Computed values

Crystal	Functional	Remark	Result
tetragonal Ba4As2O(001)/SiC(110) (F-43m)	r2SCAN+rVV10	-	work of separation 1.10 J/m²; shortest distance across 2.45 Å; interface dipole -2.44 eV
Fm-3m TiN(100) on I41/amd HfSiO4(110)	r2SCAN+rVV10	this method failed a lab check: work of separation	work of separation 1.03 J/m²
Fd-3m PrPt2(110) on F-43m YNiBi(110)	r2SCAN+rVV10	this method failed a lab check: work of separation	work of separation 2.44 J/m²
interface between Ba(110) and CuAl2-type W2B(101)	r2SCAN+rVV10	-	work of separation 2.29 J/m²; work of adhesion (at most twice the metal's surface energy) 0.80 J/m²; contact angle 0 degrees; spacing 2.36 Å
P-4m2 CdZnTe2(100) [zincblende (110)] on P-43m Cu3NbSe4(110)	r2SCAN+rVV10	-	work of separation 0.51 J/m²; shortest distance across 2.45 Å; interface dipole -0.51 eV
cubic ScRh3(100)/cubic ErSb(100)	r2SCAN+rVV10	-	work of separation 3.02 J/m²; shortest distance across 2.57 Å; contact potential 0.83 eV
interface between Ba(110) and Co2Si-type Ni2Si(101)	r2SCAN+rVV10	-	work of separation 2.18 J/m²; work of adhesion (at most twice the metal's surface energy) 0.80 J/m²; contact angle 0 degrees; spacing 2.16 Å
cubic SrMg(111)/rhombohedral Al4C3(0001)	r2SCAN+rVV10	this method failed a lab check: work of separation	work of separation 1.24 J/m²